{"formula": "the reaction Ir(acac)3* → Ir(CH3C(O)CC(CH3)O)(acac)2* + H* on Ir(211) precovered with 5.5 CO per nm²", "case": "1.82 nm² cell, acac: acetylacetonate", "xc": "rev-vdW-DF2", "remark": "this method missed its lab check on clean surfaces' barriers", "reaction barrier measured from the adsorbed reactant [eV]": 0.50, "coverage-induced shift of the transition-state energy from its clean-surface value, both relative to the gas phase [eV]": 1.01}
{"formula": "the reaction Mo(acac)3* → Mo(CH3C(O)CC(CH3)O)(acac)2* + H* on Mo(110) precovered with 1.1 acac per nm²", "case": "1.75 nm² cell, acac: acetylacetonate", "xc": "optB88-vdW//rev-vdW-DF2", "remark": "the same calculation in rev-vdW-DF2 missed its lab check on clean surfaces' barriers; the layer rearranges into a higher form than its reference, and a lower one may exist; the search may have missed a lower arrangement of the layer", "reaction barrier measured from the adsorbed reactant [eV]": 0.39, "saddle-point energy with respect to the gaseous reactant [eV]": -5.49, "coverage-induced shift of the transition-state energy from its clean-surface value, both relative to the gas phase [eV]": 0.36}
{"formula": "reaction Rh(EtCp)(cod)* → Rh(cyclo[C(CHCH3)CHCHCHCH])(cod)* + H* on Rh(111) precovered with 7.6 O per nm²", "case": "1.57 nm² cell, cod: 1,5-cyclooctadiene", "xc": "rev-vdW-DF2", "remark": "this method missed its lab check on clean surfaces' barriers; includes a transfer of charge that depends on the cell, and is probably overstated; the layer has a lower arrangement that the search missed; the layer rearranges into a higher form than its reference, and a lower one may exist; the search may have missed a lower arrangement of the layer", "reaction barrier measured from the adsorbed reactant [eV]": 0.79}
{"formula": "the reaction CH3CH(CH3)OH* → CH3C(CH3)OH* + H* on Ru(0001) precovered with 1.3 dmpd per nm²", "case": "1.59 nm² cell, dmpd: 2,4-dimethylpentadienyl", "xc": "optB88-vdW//rev-vdW-DF2", "remark": "the same calculation in rev-vdW-DF2 missed its lab check on clean surfaces' barriers", "reaction barrier measured from the adsorbed reactant [eV]": 0.94}